When an O atom (neighbours Zn at 1.96 Å (which has 3 O), In at 2.09 Å (5 O), In at 2.12 Å (5 O); 3.19 Å from the defect) at interstitial H (charge -1; as H on metal; nearest metals Zn at 1.6 Å, Zn at 1.7 Å, Ga at 3.7 Å, In at 3.8 Å and Zn at 3.9 Å) in a-InGaZnO$_{4}$ at a low density of 4.75 g/cm³ is calculated with DFT-r2SCAN (remark: not checked against measurements; a learned potential made the glass; usually not the lowest form at this charge; includes a lasting rearrangement of the glass; without the cell's charged background, about 0.2 eV higher per unit of positive charge; with the core hole its sign may differ), the initial-state O 1s core-level binding energy shift relative to the O average in the defect-free film is -0.67 eV and the initial-state O 1s core-level binding energy shift relative to the same atom in the defect-free structure is -0.51 eV.